DFT results

Compound & Symmetry & System & Method & Result & experimental value \\
\hline
C$_{2}$H$_{8}$MgN$_{2}$O$_{4}$Se$_{2}$ & P2$_{1}$/c & at a pressure of 8 GPa & HSE06+D3 & a-axis lattice constant 6.956 angstrom; b-axis lattice constant 9.182 angstrom; length of lattice vector c 5.958 angstrom; density 2.760 g/cc; mean nearest-neighbour distance 1.153 angstrom; average first-shell bond length around the Se site 1.760 angstrom & - \\
Fe$_{4}$Ni$_{3}$ & I4/mmm & uniaxial [001] strain of -1.2% & r2SCAN & a-axis lattice constant 2.502 angstrom; length of lattice vector c 25.17 angstrom; density 8.420 g/cc; mean nearest-neighbour distance 2.484 angstrom; minimum distance from Ni to its nearest neighbors 2.458 angstrom; longest Ni–neighbour distance in the first coordination sphere 2.502 angstrom & - \\
PdPtGe & P6$_{3}$mc & biaxial ε$_{∥}$ = -2.4%, (0001) plane & r2SCAN & a-axis lattice constant 3.993 angstrom; length of lattice vector c 6.904 angstrom; density 13.03 g/cc; mean nearest-neighbour distance 2.478 angstrom; minimum distance from Pt to its nearest neighbors 2.464 angstrom; longest Pt–neighbour distance in the first coordination sphere 2.955 angstrom & - \\
TaRu$_{8}$ & I4/mmm & uniaxial [001] strain of -0.5% & r2SCAN & a-axis lattice constant 8.167 angstrom; length of lattice vector c 3.796 angstrom; density 12.98 g/cc; mean nearest-neighbour distance 2.645 angstrom; minimum distance from Ta to its nearest neighbors 2.752 angstrom; longest Ta–neighbour distance in the first coordination sphere 2.756 angstrom & - \\
Ni$_{3}$Se$_{4}$ & R$\bar{3}$m & - & r2SCAN+rVV10 & a-axis lattice constant 3.545 angstrom; length of lattice vector c 33.07 angstrom; density 6.810 g/cc; mean nearest-neighbour distance 2.330 angstrom & Ni3Se4 (trüstedite, Fd-3m): density = 6.62 g/cm³ (calculated from X-ray cell) \\
GaAlB$_{2}$As$_{4}$ & Amm2 & - & HSE06 & a-axis lattice constant 3.649 angstrom; b-axis lattice constant 7.296 angstrom; length of lattice vector c 10.78 angstrom; density 4.836 g/cc; mean nearest-neighbour distance 2.213 angstrom & - \\
La$_{2}$Pt$_{3}$ZnSn$_{4}$ & P$\bar{4}$m2 & biaxial ε$_{∥}$ = +3%, (001) plane & r2SCAN & a-axis lattice constant 4.714 angstrom; length of lattice vector c 10.48 angstrom; density 10.01 g/cc; mean nearest-neighbour distance 2.815 angstrom; minimum distance from Sn to its nearest neighbors 2.615 angstrom; longest Sn–neighbour distance in the first coordination sphere 2.720 angstrom & - \\
CaMn$_{2}$O$_{5}$ & Pmmn & uniaxial [001] strain of +2% & r2SCAN & a-axis lattice constant 3.726 angstrom; b-axis lattice constant 11.57 angstrom; length of lattice vector c 3.874 angstrom; density 4.573 g/cc; mean nearest-neighbour distance 1.888 angstrom; minimum distance from O to its nearest neighbors 1.752 angstrom & - \\